Compound	Symmetry	Theory	Volume [Å³ per atom]
tetragonal HfIrCu2	P4/mmm	PET-OMAD-S (machine-learned potential)	14.2